{"compound": "molybdenum nitride (MoN2)", "space_group": "#194", "method": "r²SCAN with spin–orbit coupling", "remark": "The undoped crystal's own electrons and holes change the coefficient by 10 μV/K or more up to 10¹⁸ per cm³ at 900 K, and the second set's often at heavier doping and lower temperature too. Those values hang on the gap, and on giving electrons and holes the same relaxation time. r2SCAN usually makes a gap too narrow. HSE06 gives these bands a gap of 1.50 eV", "intrinsic Seebeck coefficient at 600 K [μV K⁻¹]": 394, "intrinsic Seebeck coefficient at 900 K [μV K⁻¹]": 231}
{"compound": "TbAuGe", "space_group": "P63mc", "method": "r²SCAN with spin–orbit coupling", "remark": "The undoped crystal's own electrons and holes change the coefficient by 10 μV/K or more up to 10²⁰ per cm³ at 300 K, up to 10²⁰ at 600 K and up to 10²⁰ at 900 K, and the second set's often at heavier doping and lower temperature too. Those values, of which some even have their sign reversed, hang on the overlap, and on giving electrons and holes the same relaxation time. r2SCAN can close a real gap. In the DFT code and without spin-orbit coupling, HSE06 gives these bands no gap", "undoped thermopower at 300 K with ∇T along a [μV K⁻¹]": -30, "undoped thermopower at 600 K with ∇T along a [μV K⁻¹]": -19, "undoped thermopower at 900 K with ∇T along a [μV K⁻¹]": -7, "undoped thermopower at 300 K with ∇T along c [μV K⁻¹]": -42, "undoped thermopower at 600 K with ∇T along c [μV K⁻¹]": -48, "undoped thermopower at 900 K with ∇T along c [μV K⁻¹]": -40}
{"compound": "mercury cadmium telluride (HgCd2Te3)", "space_group": "#36", "method": "HSE06 with spin–orbit coupling", "intrinsic Seebeck coefficient at 600 K [μV K⁻¹]": -504, "intrinsic Seebeck coefficient at 900 K [μV K⁻¹]": -332}
{"compound": "rhodium zinc boride (Rh8Zn5B4)", "space_group": "#65", "method": "r²SCAN with spin–orbit coupling", "remark": "The undoped crystal's own electrons and holes change the coefficient by 10 μV/K or more up to 10²¹ per cm³ at 300 K, up to 10²¹ at 600 K and up to 10²¹ at 900 K, and the second set's often at heavier doping and lower temperature too. Those values hang on the overlap, and on giving electrons and holes the same relaxation time. r2SCAN can close a real gap", "undoped thermopower at 300 K with ∇T along c [μV K⁻¹]": 7, "undoped thermopower at 600 K with ∇T along c [μV K⁻¹]": 15, "undoped thermopower at 900 K with ∇T along c [μV K⁻¹]": 21}
{"compound": "HgZnSeS", "space_group": "#160", "method": "r²SCAN with spin–orbit coupling", "remark": "The undoped crystal's own electrons and holes change the coefficient by 10 μV/K or more up to 10¹⁸ per cm³ at 600 K and up to 10¹⁹ at 900 K, and the second set's often at heavier doping and lower temperature too. Those values hang on the gap, and on giving electrons and holes the same relaxation time. r2SCAN usually makes a gap too narrow. HSE06 gives these bands a gap of 1.18 eV", "intrinsic Seebeck coefficient at 600 K [μV K⁻¹]": -382, "intrinsic Seebeck coefficient at 900 K [μV K⁻¹]": -241}
{"compound": "Ba3Hf2S7", "space_group": "I4/mmm", "method": "r²SCAN with spin–orbit coupling", "remark": "The undoped crystal's own electrons and holes change the coefficient by 10 μV/K or more up to 10¹⁸ per cm³ at 900 K, and the second set's often at heavier doping and lower temperature too. Those values hang on the gap, and on giving electrons and holes the same relaxation time. r2SCAN usually makes a gap too narrow. HSE06 gives these bands a gap of 1.49 eV", "intrinsic Seebeck coefficient at 600 K [μV K⁻¹]": -673, "intrinsic Seebeck coefficient at 900 K [μV K⁻¹]": -474}
{"compound": "GeAsTe3", "space_group": "#162", "method": "HSE06 with spin–orbit coupling", "undoped thermopower at 300 K with ∇T along a [μV K⁻¹]": -626, "undoped thermopower at 600 K with ∇T along a [μV K⁻¹]": -294, "undoped thermopower at 900 K with ∇T along a [μV K⁻¹]": -179, "undoped thermopower at 300 K with ∇T along c [μV K⁻¹]": -131, "undoped thermopower at 600 K with ∇T along c [μV K⁻¹]": -76, "undoped thermopower at 900 K with ∇T along c [μV K⁻¹]": -67}
{"compound": "Ruddlesden-Popper Ba3Zr2S7", "space_group": "#139", "method": "r²SCAN with spin–orbit coupling", "remark": "The undoped crystal's own electrons and holes change the coefficient by 10 μV/K or more up to 10¹⁸ per cm³ at 600 K and up to 10¹⁹ at 900 K, and the second set's often at heavier doping and lower temperature too. Those values, of which some even have their sign reversed, hang on the gap, and on giving electrons and holes the same relaxation time. r2SCAN usually makes a gap too narrow. HSE06 gives these bands a gap of 1.24 eV", "intrinsic Seebeck coefficient at 600 K [μV K⁻¹]": -530, "intrinsic Seebeck coefficient at 900 K [μV K⁻¹]": -376}
{"compound": "SrGaAs", "space_group": "Pnma", "method": "r²SCAN with spin–orbit coupling", "remark": "The undoped crystal's own electrons and holes change the coefficient by 10 μV/K or more up to 10²⁰ per cm³ at 300 K, up to 10²⁰ at 600 K and up to 10²⁰ at 900 K, and the second set's often at heavier doping and lower temperature too. Those values hang on the overlap, and on giving electrons and holes the same relaxation time. r2SCAN can close a real gap. HSE06 gives these bands no gap", "undoped thermopower at 300 K with ∇T along c [μV K⁻¹]": 4, "undoped thermopower at 600 K with ∇T along c [μV K⁻¹]": -39, "undoped thermopower at 900 K with ∇T along c [μV K⁻¹]": -62}
{"compound": "rubidium neodymium telluride (RbNdTe2)", "space_group": "#166", "method": "r²SCAN with spin–orbit coupling", "intrinsic Seebeck coefficient at 900 K [μV K⁻¹]": -114}
{"compound": "WMo2Te4Se2", "space_group": "#156", "method": "r²SCAN with spin–orbit coupling", "remark": "The undoped crystal's own electrons and holes change the coefficient by 10 μV/K or more up to 10¹⁹ per cm³ at 600 K and up to 10²⁰ at 900 K, and the second set's often at heavier doping and lower temperature too. Those values, of which some even have their sign reversed, hang on the gap, and on giving electrons and holes the same relaxation time. r2SCAN usually makes a gap too narrow. HSE06 gives these bands a gap of 0.71 eV", "intrinsic Seebeck coefficient at 300 K [μV K⁻¹]": -390, "intrinsic Seebeck coefficient at 600 K [μV K⁻¹]": -256, "intrinsic Seebeck coefficient at 900 K [μV K⁻¹]": -206}
{"compound": "Ag3SeO3F3", "space_group": "#146", "method": "HSE06 with spin–orbit coupling", "undoped thermopower at 600 K with ∇T along a [μV K⁻¹]": -640, "undoped thermopower at 900 K with ∇T along a [μV K⁻¹]": -451, "undoped thermopower at 600 K with ∇T along c [μV K⁻¹]": -789, "undoped thermopower at 900 K with ∇T along c [μV K⁻¹]": -534}
{"compound": "BaCaTe4", "space_group": "P4/nbm", "method": "HSE06 with spin–orbit coupling", "undoped thermopower at 600 K with ∇T along a [μV K⁻¹]": 29, "undoped thermopower at 900 K with ∇T along a [μV K⁻¹]": 10, "undoped thermopower at 600 K with ∇T along c [μV K⁻¹]": 104, "undoped thermopower at 900 K with ∇T along c [μV K⁻¹]": 26}
{"compound": "barium platinum oxide (Ba2PtO3)", "space_group": "#71", "method": "r²SCAN with spin–orbit coupling", "remark": "The undoped crystal's own electrons and holes change the coefficient by 10 μV/K or more up to 10¹⁸ per cm³ at 300 K, up to 10²⁰ at 600 K and up to 10²⁰ at 900 K, and the second set's often at heavier doping and lower temperature too. Those values, of which some even have their sign reversed, hang on the gap, and on giving electrons and holes the same relaxation time. r2SCAN usually makes a gap too narrow. HSE06 gives these bands a gap of 1.71 eV", "undoped thermopower at 300 K with ∇T along c [μV K⁻¹]": -716, "undoped thermopower at 600 K with ∇T along c [μV K⁻¹]": -414, "undoped thermopower at 900 K with ∇T along c [μV K⁻¹]": -295}
{"compound": "Ba2GaGeN", "space_group": "#11", "method": "r²SCAN with spin–orbit coupling", "remark": "The undoped crystal's own electrons and holes change the coefficient by 10 μV/K or more up to 10¹⁹ per cm³ at 300 K, up to 10²⁰ at 600 K and up to 10²⁰ at 900 K, and the second set's often at heavier doping and lower temperature too. Those values hang on the gap, and on giving electrons and holes the same relaxation time. r2SCAN usually makes a gap too narrow. HSE06 gives these bands a gap of 0.37 eV", "undoped Seebeck coefficient along the third-best conducting direction at 300 K [μV K⁻¹]": -255, "undoped Seebeck coefficient along the third-best conducting direction at 600 K [μV K⁻¹]": -226, "undoped Seebeck coefficient along the third-best conducting direction at 900 K [μV K⁻¹]": -211}
{"compound": "SrCuScSeS2", "space_group": "#63", "method": "r²SCAN with spin–orbit coupling", "remark": "The undoped crystal's own electrons and holes change the coefficient by 10 μV/K or more up to 10¹⁸ per cm³ at 900 K, and the second set's often at heavier doping and lower temperature too. Those values hang on the gap, and on giving electrons and holes the same relaxation time. r2SCAN usually makes a gap too narrow. HSE06 gives these bands a gap of 1.68 eV", "undoped thermopower at 600 K with ∇T along a [μV K⁻¹]": -61, "undoped thermopower at 900 K with ∇T along a [μV K⁻¹]": -107, "Seebeck tensor component Sbb at 600 K without doping [μV K⁻¹]": -602, "Seebeck tensor component Sbb at 900 K without doping [μV K⁻¹]": -441, "undoped thermopower at 600 K with ∇T along c [μV K⁻¹]": 409, "undoped thermopower at 900 K with ∇T along c [μV K⁻¹]": 355}